{"compound": "monoclinic Ca₃Sr₅Si₄", "space_group": "Pm, #6", "system": "p-type transport", "method": "HSE06 with spin–orbit coupling", "Seebeck coefficient α for a doping density of 1e+18/cm³ at 300 K [uV/K]": 512, "Seebeck coefficient α for a doping density of 1e+19/cm³ at 300 K [uV/K]": 317, "Seebeck coefficient α for a doping density of 1e+20/cm³ at 300 K [uV/K]": 147, "Seebeck coefficient α for a doping density of 1e+21/cm³ at 300 K [uV/K]": 49}
{"compound": "rhombohedral ScTlSe₂", "space_group": "R3̄m, #166", "system": "p-type transport", "method": "HSE06 with spin–orbit coupling", "Seebeck coefficient α for a doping density of 1e+18/cm³ at 300 K [uV/K]": 331, "Seebeck coefficient α for a doping density of 1e+19/cm³ at 300 K [uV/K]": 150, "Seebeck coefficient α for a doping density of 1e+20/cm³ at 300 K [uV/K]": 42}
{"compound": "monoclinic Ba₂GeO₄", "space_group": "P2₁/c, #14", "system": "electron carriers", "method": "r2SCAN with spin–orbit coupling", "Seebeck coefficient α for a doping density of 1e+18/cm³ at 300 K [uV/K]": -380, "Seebeck coefficient α for a doping density of 1e+19/cm³ at 300 K [uV/K]": -192, "Seebeck coefficient α for a doping density of 1e+20/cm³ at 300 K [uV/K]": -58}
{"compound": "Ba3(BO3)P", "space_group": "P63/mmc", "system": "holes", "method": "HSE06 with spin–orbit coupling", "Seebeck coefficient α for a doping density of 1e+18/cm³ at 300 K [uV/K]": 643, "Seebeck coefficient α for a doping density of 1e+19/cm³ at 300 K [uV/K]": 444, "Seebeck coefficient α for a doping density of 1e+20/cm³ at 300 K [uV/K]": 246, "Seebeck coefficient α for a doping density of 1e+21/cm³ at 300 K [uV/K]": 55}